Simulation summary

- orthorhombic La2RuIrGe4 (space group Amm2): DFT (r2SCAN) DOS at EF with SOC 0.54 per eV per atom
- tetragonal Ca2Rh4AgSb3 (space group P-4m2): DFT (r2SCAN) DOS at EF with SOC 0.56 per eV per atom
- monoclinic Ca3Gd2Sb3O14 (space group C2/m): DFT (r2SCAN) DOS at EF with SOC 0.32 per eV per atom
- monoclinic CuCrHfS4 (space group P2_1/m): DFT (r2SCAN) DOS at EF with SOC 0.24 per eV per atom, atomization energy per atom with SOC 4.75 eV per atom
- hexagonal InTaS2 (space group P6_3/mmc): DFT (r2SCAN) DOS at EF with SOC 0.34 per eV per atom
- tetragonal Ba2Pt4GeAs3 (space group P-4m2): DFT (r2SCAN) DOS at EF with SOC 0.52 per eV per atom
- monoclinic Sr3PtCu (space group P2_1/m): DFT (r2SCAN) DOS at EF with SOC 0.58 per eV per atom
- tetragonal Zr2Pd2Sn (space group P4/mbm): DFT (r2SCAN) DOS at EF with SOC 0.50 per eV per atom
- tetragonal Hf2Ni2Cu (space group P4/mbm): DFT (r2SCAN) DOS at EF with SOC 0.59 per eV per atom, atomization energy per atom with SOC 5.38 eV per atom
- PdPt14As (space group Amm2): DFT (r2SCAN) DOS at EF with SOC 1.04 per eV per atom
- monoclinic Cr7Te8 (space group C2/m): DFT (r2SCAN) DOS at EF with SOC 0.33 per eV per atom
- hexagonal La3Y2Sb3 (space group P6_3/mcm): r²SCAN+rVV10 DOS at EF with SOC 0.74 per eV per atom
- TaZnGaAl (space group I-4m2): DFT (r2SCAN) DOS at EF with SOC 0.29 per eV per atom
- tetragonal TaCuSi2 (space group P4/nmm): DFT (r2SCAN) DOS at EF with SOC 0.16 per eV per atom, atomization energy per atom with SOC 5.53 eV per atom
- tetragonal Rh2PtIn (space group I-4m2): DFT (r2SCAN) DOS at EF with SOC 0.77 per eV per atom
- Co3PdTe8 (space group C2/m): r²SCAN+rVV10 DOS at EF with SOC 0.39 per eV per atom
- orthorhombic MnPd5Pt2 (space group Pbam): DFT (r2SCAN) DOS at EF with SOC 1.16 per eV per atom
- trigonal Y2AsI2 (space group P-3m1): r²SCAN+rVV10 DOS at EF with SOC 0.29 per eV per atom
- tetragonal Nb4Ru4Ir5 (space group I4/m): DFT (r2SCAN) DOS at EF with SOC 0.55 per eV per atom, atomization energy per atom with SOC 6.71 eV per atom
- Ta2WCu (space group P4/mmm): DFT (r2SCAN) DOS at EF with SOC 0.82 per eV per atom, atomization energy per atom with SOC 6.59 eV per atom
- monoclinic Sr3PdAu3 (space group C2/m): DFT (r2SCAN) DOS at EF with SOC 0.40 per eV per atom
- monoclinic Y2Pt (space group C2/m): DFT (r2SCAN) DOS at EF with SOC 0.66 per eV per atom, atomization energy per atom with SOC 5.38 eV per atom
- Zr5Ru4Pt (space group P4/mmm): DFT (r2SCAN) DOS at EF with SOC 0.61 per eV per atom, atomization energy per atom with SOC 6.50 eV per atom
- NbRh2Pt (space group P4/mmm): DFT (r2SCAN) DOS at EF with SOC 0.73 per eV per atom, atomization energy per atom with SOC 6.15 eV per atom